| crystal | space group | method | effective mass of electrons [m_e] |
|---|---|---|---|
| GdTbZn₂As₂O₂ | P4mm | r²SCAN | 0.37 |
| NaTl₂AlF₆ | R-3m | r²SCAN | 1.20 |
| SrOsCl₆ | R-3m | r²SCAN+rVV10 | 5.60 |
| β-mercury diiodate | - | r²SCAN+rVV10 | 2.00 |